First-principles data

According to r²SCAN molecular dynamics, one impact of a neutral 25 eV Kr atom on clean (111)-oriented copper surface (incident along the normal, aimed at a point 0.1 Å from the highest Cu atom, on a line that passes 0.10 Å from Cu at the top and 1.36 Å from Cu 2.1 Å below the top, slab at 0 K) (remark: one trajectory, not a mean) has a kinetic energy of the scattered Kr of 0.55 eV, a Kr energy retention on reflection of 2.2 %, an angle of emergence of the backscattered Kr from the normal of 7 ° and an angle through which the reflected Kr projectile is deflected from its original direction of 173 °.